Relaxed structures from a DFT study of SiMe3(NMe2) adsorbed on β-Si3N4(0001) with 6.0 Si-H and 6.0 NH per nm²

They can include metastable forms and reference structures, such as a clean host or a free molecule. Learned potentials proposed many of the starting structures, and made any amorphous part.

A slab (C5H51N61Si46), relaxed in r2SCAN+rVV10 with the first 60 atoms held:
163
Lattice="13.1581 0 0 -6.5791 11.3953 0 0 0 29" pbc="T T F"
H 10.907 0.976 5
H 6.859 1.361 5
H 1.971 1.461 5
H 4.328 4.775 5
H 0.28 5.159 5
H 8.55 5.26 5
H -2.251 8.573 5
H 6.859 8.957 5
H 1.971 9.058 5
H 4.546 1.866 5.36
H -0.657 2.727 5.36
H 9.268 3.005 5.359
H -2.033 5.664 5.36
H 5.922 6.525 5.36
H 2.689 6.803 5.359
H 4.546 9.463 5.36
H -0.657 10.323 5.36
H -3.89 10.602 5.359
N 8.772 0 6.197
Si 10.487 0.212 6.197
Si 7.731 1.379 6.197
Si 1.52 2.207 6.197
N -0.203 2.392 6.197
N 4.609 2.426 6.197
N 8.752 2.779 6.197
N 2.193 3.798 6.197
Si 3.908 4.011 6.197
Si 1.152 5.177 6.197
Si 8.099 6.006 6.197
N -1.97 6.225 6.197
N 6.376 6.191 6.197
N 2.173 6.577 6.197
N -4.386 7.597 6.197
Si -2.672 7.809 6.197
Si 7.731 8.975 6.197
Si 1.52 9.804 6.197
N -0.203 9.989 6.197
N 4.609 10.023 6.197
N -4.406 10.375 6.197
N 4.386 0 7.649
N 10.985 1.02 7.649
N 1.97 1.372 7.649
N 6.782 1.406 7.649
Si 5.059 1.591 7.649
Si -1.152 2.42 7.649
Si 9.251 3.586 7.649
N -2.193 3.799 7.649
N 4.406 4.818 7.649
N 0.203 5.205 7.649
N 8.549 5.171 7.649
Si -1.52 5.389 7.649
Si 5.427 6.218 7.649
Si 2.672 7.384 7.649
N 4.386 7.597 7.649
N -2.173 8.617 7.649
N 1.97 8.969 7.649
N 6.782 9.003 7.649
Si 5.059 9.188 7.649
Si -1.152 10.017 7.649
Si -3.908 11.183 7.649
N 8.773 -0.001 9.112
Si 10.488 0.201 9.095
Si 7.74 1.385 9.092
Si 1.509 2.212 9.093
N -0.219 2.393 9.104
N 4.615 2.413 9.106
N 8.761 2.791 9.103
N 2.192 3.799 9.11
Si 3.909 3.999 9.093
Si 1.16 5.185 9.094
Si 8.088 6.011 9.094
N -1.963 6.212 9.104
N 6.36 6.192 9.104
N 2.181 6.59 9.104
N -4.385 7.598 9.112
Si -2.669 7.799 9.094
Si 7.74 8.983 9.095
Si 1.508 9.807 9.095
N -0.219 9.989 9.101
N 4.616 10.009 9.105
N -4.398 10.388 9.104
N 10.963 1.021 10.534
N 1.983 1.39 10.531
N 6.793 1.387 10.527
N 4.383 4.819 10.532
N 0.213 5.185 10.534
N 8.562 5.19 10.533
N -2.191 8.618 10.534
N 1.975 8.985 10.537
N 6.793 8.984 10.535
Si 5.078 1.593 10.573
Si -1.162 2.406 10.567
Si 9.242 3.603 10.568
Si -1.502 5.389 10.568
Si 5.418 6.202 10.569
Si 2.662 7.4 10.57
Si 5.078 9.187 10.569
Si -1.161 10.005 10.566
Si -3.913 11.199 10.568
N 4.387 0.002 10.68
N -2.193 3.799 10.682
N 4.386 7.596 10.685
Si 10.476 0.253 12.008
Si 7.701 1.348 12
Si 1.56 2.195 12.003
N -0.145 2.365 11.951
N 4.615 2.49 11.965
N 8.695 2.745 11.952
Si 3.899 4.048 12.004
Si 1.123 5.144 12.007
Si 8.143 5.996 12.007
N 6.435 6.156 11.955
N -1.973 6.29 11.953
N 2.119 6.539 11.954
Si -2.68 7.852 12.008
Si 7.704 8.948 12.009
Si 1.556 9.797 12.009
N -0.149 9.976 11.953
N 4.606 10.088 11.954
N -4.458 10.342 11.954
N 8.774 0.001 12.162
N 2.195 3.795 12.155
N -4.385 7.599 12.159
H 4.627 1.947 12.825
H -0.6 2.686 12.795
H 9.19 2.988 12.8
H -2.025 5.734 12.796
H 5.98 6.478 12.799
H 2.632 6.767 12.796
H 4.548 9.53 12.795
H -0.588 10.405 12.758
H -3.955 10.586 12.798
H 6.773 1.355 13.144
H 10.947 1.04 13.171
H 1.999 1.394 13.165
H 4.359 4.85 13.16
H 0.209 5.154 13.172
H 8.591 5.196 13.17
H -2.206 8.636 13.171
H 2.003 8.995 13.172
H 6.788 8.962 13.172
H 6.248 3.546 14.1
H 2.99 3.13 14.675
H -2.699 10.54 14.719
H -0.322 10.563 14.842
H 2.93 0.583 15.132
C 6.373 3.445 15.18
N 5.017 0.822 15.265
C 3.818 0.008 15.396
H 7.11 0.614 15.384
H 7.364 3.019 15.361
C 6.205 0.022 15.528
H 6.373 4.449 15.614
C 3.341 3.193 15.708
Si 5.022 2.426 15.971
H 3.379 4.254 15.972
H 2.586 2.726 16.345
H -2.901 10.997 16.411
H -0.359 11.005 16.549
C 5.356 2.339 17.815
H 6.349 1.938 18.029
H 4.625 1.707 18.326
H 5.303 3.333 18.269

A slab (C5H51N61Si46), relaxed in r2SCAN+rVV10 with the first 60 atoms held:
163
Lattice="13.1581 0 0 -6.5791 11.3953 0 0 0 29" pbc="T T F"
H 10.907 0.976 5
H 6.859 1.361 5
H 1.971 1.461 5
H 4.328 4.775 5
H 0.28 5.159 5
H 8.55 5.26 5
H -2.251 8.573 5
H 6.859 8.957 5
H 1.971 9.058 5
H 4.546 1.866 5.36
H -0.657 2.727 5.36
H 9.268 3.005 5.359
H -2.033 5.664 5.36
H 5.922 6.525 5.36
H 2.689 6.803 5.359
H 4.546 9.463 5.36
H -0.657 10.323 5.36
H -3.89 10.602 5.359
N 8.772 0 6.197
Si 10.487 0.212 6.197
Si 7.731 1.379 6.197
Si 1.52 2.207 6.197
N -0.203 2.392 6.197
N 4.609 2.426 6.197
N 8.752 2.779 6.197
N 2.193 3.798 6.197
Si 3.908 4.011 6.197
Si 1.152 5.177 6.197
Si 8.099 6.006 6.197
N -1.97 6.225 6.197
N 6.376 6.191 6.197
N 2.173 6.577 6.197
N -4.386 7.597 6.197
Si -2.672 7.809 6.197
Si 7.731 8.975 6.197
Si 1.52 9.804 6.197
N -0.203 9.989 6.197
N 4.609 10.023 6.197
N -4.406 10.375 6.197
N 4.386 0 7.649
N 10.985 1.02 7.649
N 1.97 1.372 7.649
N 6.782 1.406 7.649
Si 5.059 1.591 7.649
Si -1.152 2.42 7.649
Si 9.251 3.586 7.649
N -2.193 3.799 7.649
N 4.406 4.818 7.649
N 0.203 5.205 7.649
N 8.549 5.171 7.649
Si -1.52 5.389 7.649
Si 5.427 6.218 7.649
Si 2.672 7.384 7.649
N 4.386 7.597 7.649
N -2.173 8.617 7.649
N 1.97 8.969 7.649
N 6.782 9.003 7.649
Si 5.059 9.188 7.649
Si -1.152 10.017 7.649
Si -3.908 11.183 7.649
N 8.773 0 9.111
Si 10.489 0.201 9.094
Si 7.739 1.385 9.091
Si 1.51 2.211 9.095
N -0.218 2.39 9.104
N 4.615 2.412 9.109
N 8.76 2.79 9.102
N 2.192 3.798 9.109
Si 3.908 3.999 9.091
Si 1.161 5.184 9.094
Si 8.089 6.01 9.094
N -1.964 6.21 9.103
N 6.361 6.192 9.103
N 2.18 6.591 9.103
N -4.386 7.597 9.111
Si -2.669 7.798 9.094
Si 7.74 8.983 9.094
Si 1.509 9.808 9.094
N -0.218 9.989 9.105
N 4.617 10.01 9.104
N -4.398 10.389 9.105
N 10.964 1.02 10.535
N 1.988 1.393 10.535
N 6.792 1.382 10.527
N 4.377 4.828 10.524
N 0.213 5.184 10.533
N 8.56 5.187 10.533
N -2.195 8.617 10.534
N 1.984 8.988 10.534
N 6.791 8.98 10.533
Si 5.076 1.593 10.58
Si -1.159 2.404 10.568
Si 9.243 3.6 10.566
Si -1.502 5.386 10.566
Si 5.417 6.204 10.565
Si 2.663 7.4 10.568
Si 5.077 9.188 10.568
Si -1.161 10.002 10.57
Si -3.915 11.198 10.571
N 4.387 -0.001 10.686
N 10.965 3.795 10.681
N 4.386 7.598 10.685
N -1.978 6.283 11.949
Si 10.476 0.253 12.008
Si 7.7 1.346 11.996
Si 1.568 2.198 12.01
N -0.14 2.366 11.951
N 4.622 2.503 11.965
N 8.697 2.741 11.95
Si 3.902 4.056 11.998
Si 1.123 5.146 12.005
Si 8.14 5.994 12.006
N 6.433 6.157 11.952
N 2.115 6.544 11.953
Si -2.682 7.845 12.005
Si 7.701 8.945 12.006
Si 1.562 9.791 12.008
N -0.143 9.956 11.955
N 4.606 10.088 11.954
N -4.466 10.339 11.952
N 8.772 -0.001 12.164
N 2.199 3.802 12.158
N 8.772 7.595 12.159
H -0.597 2.685 12.795
H 9.212 2.965 12.792
H -2.025 5.728 12.794
H 5.982 6.505 12.788
H 2.629 6.771 12.794
H 4.551 9.53 12.796
H -0.602 10.255 12.805
H -3.972 10.579 12.803
H 4.734 2.039 12.863
H 6.767 1.359 13.138
H 4.372 4.869 13.141
H 10.946 1.041 13.171
H 2.002 1.399 13.176
H 0.208 5.157 13.17
H 8.584 5.193 13.17
H -2.2 8.617 13.167
H 2.009 8.993 13.173
H 6.784 8.954 13.169
H -2.328 11.084 13.88
H 6.255 3.835 14.63
H 0.736 11.35 14.782
C -2.603 10.998 14.937
H 3.812 3.784 14.962
H -3.621 11.381 15.043
H 7.226 2.491 15.23
H -2.615 9.938 15.2
N 5.15 2.213 15.382
C 6.322 3.071 15.415
H 3.055 2.315 15.573
C 3.932 2.958 15.669
C 0.331 11.256 15.792
Si 5.195 0.575 15.97
H 0.302 10.192 16.041
H 6.438 3.591 16.38
H 7.618 0.333 16.478
H 3.932 3.387 16.684
C 4.682 0.464 17.77
H 3.674 0.853 17.928
H -1.888 10.822 18.116
H 5.361 1.031 18.412

A slab (C5H51N61Si46), relaxed in r2SCAN+rVV10 with the first 60 atoms held:
163
Lattice="13.1581 0 0 -6.5791 11.3953 0 0 0 29" pbc="T T F"
H 10.907 0.976 5
H 6.859 1.361 5
H 1.971 1.461 5
H 4.328 4.775 5
H 0.28 5.159 5
H 8.55 5.26 5
H -2.251 8.573 5
H 6.859 8.957 5
H 1.971 9.058 5
H 4.546 1.866 5.36
H -0.657 2.727 5.36
H 9.268 3.005 5.359
H -2.033 5.664 5.36
H 5.922 6.525 5.36
H 2.689 6.803 5.359
H 4.546 9.463 5.36
H -0.657 10.323 5.36
H -3.89 10.602 5.359
N 8.772 0 6.197
Si 10.487 0.212 6.197
Si 7.731 1.379 6.197
Si 1.52 2.207 6.197
N -0.203 2.392 6.197
N 4.609 2.426 6.197
N 8.752 2.779 6.197
N 2.193 3.798 6.197
Si 3.908 4.011 6.197
Si 1.152 5.177 6.197
Si 8.099 6.006 6.197
N -1.97 6.225 6.197
N 6.376 6.191 6.197
N 2.173 6.577 6.197
N -4.386 7.597 6.197
Si -2.672 7.809 6.197
Si 7.731 8.975 6.197
Si 1.52 9.804 6.197
N -0.203 9.989 6.197
N 4.609 10.023 6.197
N -4.406 10.375 6.197
N 4.386 0 7.649
N 10.985 1.02 7.649
N 1.97 1.372 7.649
N 6.782 1.406 7.649
Si 5.059 1.591 7.649
Si -1.152 2.42 7.649
Si 9.251 3.586 7.649
N -2.193 3.799 7.649
N 4.406 4.818 7.649
N 0.203 5.205 7.649
N 8.549 5.171 7.649
Si -1.52 5.389 7.649
Si 5.427 6.218 7.649
Si 2.672 7.384 7.649
N 4.386 7.597 7.649
N -2.173 8.617 7.649
N 1.97 8.969 7.649
N 6.782 9.003 7.649
Si 5.059 9.188 7.649
Si -1.152 10.017 7.649
Si -3.908 11.183 7.649
N 8.772 0 9.112
Si 10.488 0.202 9.092
Si 7.739 1.386 9.094
Si 1.509 2.213 9.091
N -0.219 2.394 9.108
N 4.618 2.414 9.104
N 8.76 2.792 9.104
N 2.193 3.799 9.109
Si 3.909 3.999 9.094
Si 1.159 5.183 9.095
Si 8.088 6.01 9.094
N -1.962 6.211 9.105
N 6.36 6.192 9.103
N 2.179 6.59 9.104
N -4.386 7.597 9.112
Si -2.669 7.798 9.094
Si 7.739 8.982 9.094
Si 1.509 9.808 9.094
N -0.219 9.989 9.104
N 4.615 10.01 9.103
N -4.398 10.387 9.103
N 10.96 1.024 10.528
N 1.993 1.393 10.523
N 6.792 1.384 10.534
N 4.383 4.82 10.533
N 0.212 5.179 10.535
N 8.56 5.189 10.534
N -2.198 8.621 10.533
N 1.981 8.987 10.535
N 6.791 8.986 10.533
Si 5.077 1.59 10.568
Si -1.158 2.404 10.58
Si 9.243 3.602 10.57
Si -1.503 5.388 10.571
Si 5.415 6.206 10.566
Si 2.661 7.399 10.568
Si 5.076 9.188 10.567
Si -1.161 10.001 10.568
Si -3.914 11.198 10.565
N 4.387 0 10.685
N -2.194 3.798 10.687
N 4.383 7.598 10.681
N 6.43 6.169 11.949
Si 10.474 0.255 11.998
Si 7.699 1.349 12.009
Si 1.563 2.191 11.996
N -0.142 2.343 11.964
N 4.61 2.494 11.953
N 8.694 2.743 11.955
Si 3.896 4.052 12.005
Si 1.12 5.14 12.009
Si 8.135 5.997 12.005
N -1.972 6.294 11.952
N 2.118 6.536 11.951
Si -2.683 7.85 12.006
Si 7.7 8.947 12.006
Si 1.56 9.793 12.008
N -0.145 9.959 11.954
N 4.604 10.089 11.951
N -4.463 10.342 11.952
N 8.772 0 12.165
N 2.194 3.793 12.157
N -4.388 7.598 12.159
H 4.551 1.935 12.794
H 9.183 2.99 12.805
H -2.012 5.746 12.803
H 5.974 6.487 12.793
H 2.623 6.772 12.795
H 4.539 9.53 12.791
H -0.601 10.285 12.796
H -3.937 10.56 12.788
H -0.595 2.497 12.862
H 10.954 1.055 13.142
H 2.035 1.378 13.139
H 6.784 1.361 13.173
H 4.362 4.838 13.17
H 0.209 5.162 13.174
H 8.562 5.194 13.167
H -2.216 8.639 13.169
H 2.008 8.993 13.171
H 6.784 8.963 13.171
H 10.733 4.07 13.899
H 0.326 0.369 14.607
H 9.54 1.251 14.851
H 1.421 2.566 14.902
C -2.358 4.356 14.953
H -1.548 5.085 15.045
H 11.848 0.14 15.218
H 9.869 4.855 15.229
C -0.373 0.666 15.397
N -0.583 2.103 15.367
H 0.485 3.91 15.549
C 0.65 2.833 15.63
C 9.688 1.643 15.86
Si 11.121 2.832 15.989
H 8.769 2.158 16.153
H 0.04 0.319 16.358
H 9.808 0.79 16.533
H 1.056 2.625 16.633
C -1.846 3.352 17.779
H -1.035 4.073 17.907
H 10.397 3.821 18.151
H 11.527 2.495 18.422

A slab (C5H51N61Si46), relaxed in r2SCAN+rVV10 with the first 60 atoms held:
163
Lattice="13.1581 0 0 -6.5791 11.3953 0 0 0 29" pbc="T T F"
H 10.907 0.976 5
H 6.859 1.361 5
H 1.971 1.461 5
H 4.328 4.775 5
H 0.28 5.159 5
H 8.55 5.26 5
H -2.251 8.573 5
H 6.859 8.957 5
H 1.971 9.058 5
H 4.546 1.866 5.36
H -0.657 2.727 5.36
H 9.268 3.005 5.359
H -2.033 5.664 5.36
H 5.922 6.525 5.36
H 2.689 6.803 5.359
H 4.546 9.463 5.36
H -0.657 10.323 5.36
H -3.89 10.602 5.359
N 8.772 0 6.197
Si 10.487 0.212 6.197
Si 7.731 1.379 6.197
Si 1.52 2.207 6.197
N -0.203 2.392 6.197
N 4.609 2.426 6.197
N 8.752 2.779 6.197
N 2.193 3.798 6.197
Si 3.908 4.011 6.197
Si 1.152 5.177 6.197
Si 8.099 6.006 6.197
N -1.97 6.225 6.197
N 6.376 6.191 6.197
N 2.173 6.577 6.197
N -4.386 7.597 6.197
Si -2.672 7.809 6.197
Si 7.731 8.975 6.197
Si 1.52 9.804 6.197
N -0.203 9.989 6.197
N 4.609 10.023 6.197
N -4.406 10.375 6.197
N 4.386 0 7.649
N 10.985 1.02 7.649
N 1.97 1.372 7.649
N 6.782 1.406 7.649
Si 5.059 1.591 7.649
Si -1.152 2.42 7.649
Si 9.251 3.586 7.649
N -2.193 3.799 7.649
N 4.406 4.818 7.649
N 0.203 5.205 7.649
N 8.549 5.171 7.649
Si -1.52 5.389 7.649
Si 5.427 6.218 7.649
Si 2.672 7.384 7.649
N 4.386 7.597 7.649
N -2.173 8.617 7.649
N 1.97 8.969 7.649
N 6.782 9.003 7.649
Si 5.059 9.188 7.649
Si -1.152 10.017 7.649
Si -3.908 11.183 7.649
Si 10.489 0.201 9.094
Si 7.74 1.384 9.09
Si 1.51 2.212 9.093
N -0.218 2.392 9.103
N 4.615 2.412 9.11
N 8.761 2.79 9.103
N 2.192 3.799 9.11
Si 3.909 4 9.096
Si 1.16 5.184 9.094
Si 8.088 6.011 9.093
N -1.962 6.211 9.104
N 6.36 6.191 9.104
N 2.181 6.59 9.104
N -4.385 7.597 9.111
Si -2.669 7.798 9.094
Si 7.74 8.982 9.094
Si 1.51 9.807 9.095
N -0.217 9.988 9.102
N 4.617 10.009 9.105
N -4.398 10.388 9.103
N 2.194 11.394 9.111
N 10.963 1.022 10.534
N 1.988 1.391 10.529
N 6.793 1.381 10.525
N 4.376 4.825 10.534
N 0.214 5.184 10.534
N 8.563 5.189 10.53
N -2.192 8.617 10.533
N 1.982 8.985 10.536
N 6.793 8.982 10.533
Si 5.078 1.591 10.579
Si -1.161 2.407 10.566
Si 9.242 3.602 10.566
Si -1.501 5.389 10.569
Si 5.418 6.201 10.57
Si 2.664 7.397 10.57
Si 5.078 9.186 10.569
Si -1.159 10.002 10.566
Si -3.912 11.198 10.567
N -2.194 3.799 10.684
N 4.387 7.596 10.687
N -2.191 11.393 10.679
N -0.143 2.368 11.947
N -4.46 10.339 11.95
Si 10.479 0.252 12.008
Si 7.704 1.343 11.992
Si 1.563 2.192 12.002
N 4.627 2.493 11.969
N 8.695 2.743 11.951
Si 3.906 4.045 12.011
Si 1.126 5.14 12.006
Si 8.147 5.996 12.004
N 6.439 6.153 11.954
N -1.972 6.291 11.954
N 2.118 6.538 11.954
Si -2.68 7.852 12.008
Si 7.702 8.945 12.006
Si 1.56 9.792 12.008
N -0.144 9.964 11.953
N 4.609 10.088 11.954
N 2.2 3.792 12.158
N -4.384 7.599 12.156
N 2.197 11.393 12.162
H -0.598 2.68 12.794
H 9.221 2.956 12.789
H -2.03 5.733 12.795
H 5.985 6.472 12.8
H 2.631 6.766 12.795
H 4.556 9.531 12.797
H -0.599 10.327 12.782
H -3.947 10.567 12.792
H 4.821 2.056 12.867
H 6.77 1.349 13.134
H 10.946 1.041 13.172
H 1.98 1.375 13.159
H 4.375 4.833 13.174
H 0.211 5.151 13.171
H 8.611 5.199 13.159
H -2.212 8.641 13.171
H 2.006 8.994 13.174
H 6.787 8.958 13.169
H 3.974 0.139 14.144
H 7.16 3.575 14.238
H 3.115 2.435 14.652
H 7.931 0.426 14.894
H -1.097 11.012 14.91
C 4.596 0.238 15.046
N 4.969 1.622 15.246
C 7.053 3.665 15.321
C 3.812 2.47 15.494
H 6.364 4.492 15.511
H 4.122 3.51 15.618
H 8.022 3.953 15.738
C 7.702 0.704 15.925
H -2.563 11.214 15.884
Si 6.438 2.071 16.076
H 8.636 1.035 16.389
H 3.257 2.171 16.397
H 0.806 11.198 16.457
C 6.114 2.358 17.902
H 5.379 3.15 18.064
H 5.737 1.453 18.386
H 7.03 2.652 18.421
